DFT results

Q: What does transition-state theory on optB88-vdW//r2SCAN+rVV10 give for GaCl3 adsorbed on a full inhibitor layer of (dimethylamino)trimethylsilane (bound by SiMe3(NMe2) + H* → SiC3H9* + C2H7N; 2.7 per nm²) on amorphous Al$_{2}$O$_{3}$ film surface with an areal OH density of 7.2/nm² (1.11 nm² slab cell, gas phase at 10 Pa) (remark: not checked against measurements; one patch of a glass that a learned potential made; the slab has a lower form; with estimated vibrations)?
A: The lg θ$_{eq}$ for molecular adsorption at 250 °C, with no reactions considered is -1.3.

Task: estimate the transition-state theory on optB88-vdW//r2SCAN+rVV10 result for trimethylamine adsorbed on amorphous Si$_{3}$N$_{4}$ with 4.3×10¹⁴ cm⁻² NH$_{2}$ and 4.3×10¹⁴ cm⁻² NH (1.16 nm² slab cell, gas phase at 10 Pa) (remark: not checked against measurements; one patch of a glass that a learned potential made; the slab has a lower form).
Answer: lg θ$_{eq}$ for molecular adsorption at 250 °C, with no reactions considered -6.1

Q: What does transition-state theory on rev-vdW-DF2//r2SCAN+rVV10 give for chlorotrimethylsilane adsorbed on pristine TiN(100) (1.16 nm² slab cell, gas phase at 10 Pa) (remark: not checked against measurements; its electronic state is in doubt)?
A: The lg θ$_{eq}$ for molecular adsorption at 250 °C, with no reactions considered is -7.3.

Task: estimate the transition-state theory on r2SCAN+rVV10 result for HfCl4 adsorbed on amorphous HfO$_{2}$ film surface with an areal OH density of 6.7/nm² (1.19 nm² slab cell, gas phase at 10 Pa) (remark: not checked against measurements; one patch of a glass that a learned potential made).
Answer: lg θ$_{eq}$ for molecular adsorption at 250 °C, with no reactions considered 0.0